## PdV5 (Cmmm, orthorhombic), -1.5% uniaxial strain along [001]
r2SCAN results
D(E) averaged from about 0.2 eV below to about 0.2 eV above EF: 0.841 states/eV per atom
strain energy: 1.881 meV per atom
uniaxial stress (+ tensile, − compressive): -3.270 GPa

## L11 AgPt (R-3m, rhombohedral)
HISS results
D(E) averaged from about 0.2 eV below to about 0.2 eV above EF: 0.297 states/eV per atom
mean magnitude of the group velocity on the Fermi surface: 11.58 10⁵ m/s

## WHf2S3Te3 (P3m1, trigonal)
r²SCAN+rVV10 results
D(E) averaged from about 0.2 eV below to about 0.2 eV above EF: 0.251 states/eV per atom
Voigt–Reuss–Hill shear modulus: 23.34 GPa
Young's modulus (Voigt–Reuss–Hill average): 56.85 GPa
C11: 103.2 GPa
C12: 20.85 GPa
C13: 11.43 GPa

## AuTi2Hf (P4/mmm, tetragonal)
HISS results
D(E) averaged from about 0.2 eV below to about 0.2 eV above EF: 0.426 states/eV per atom
mean magnitude of the group velocity on the Fermi surface: 2.992 10⁵ m/s

## AlMoB4 (P6/mmm, hexagonal)
WC results
D(E) averaged from about 0.2 eV below to about 0.2 eV above EF: 0.384 states/eV per atom

## ordered Zr0.5Ti0.5Te2 (P2/m, monoclinic), +5.4% shear strain between [010] and [100]
LDA (VWN) results
D(E) averaged from about 0.2 eV below to about 0.2 eV above EF: 0.384 states/eV per atom

## In2Rh (I4/mcm, tetragonal)
LDA results
remark: doubtful
D(E) averaged from about 0.2 eV below to about 0.2 eV above EF: 0.530 states/eV per atom

## W3Nb (Ama2)
r2SCAN results
remark: doubtful
D(E) averaged from about 0.2 eV below to about 0.2 eV above EF: 0.672 states/eV per atom

## W5Ti2 (R-3m, rhombohedral)
r²SCAN+SOC results
D(E) averaged from about 0.2 eV below to about 0.2 eV above EF: 0.810 states/eV per atom

## AlNi4ZnP (P4/mmm, tetragonal)
HSE06 results
D(E) averaged from about 0.2 eV below to about 0.2 eV above EF: 0.481 states/eV per atom

## InRhIrTa (I-4m2, tetragonal)
rSCAN results
D(E) averaged from about 0.2 eV below to about 0.2 eV above EF: 0.375 states/eV per atom
mean magnitude of the group velocity on the Fermi surface: 2.790 10⁵ m/s

## 2H-Au, +1% uniaxial strain along [11-20], other dimensions held
HSE12s results
D(E) averaged from about 0.2 eV below to about 0.2 eV above EF: 0.257 states/eV per atom
mean magnitude of the group velocity on the Fermi surface: 14.59 10⁵ m/s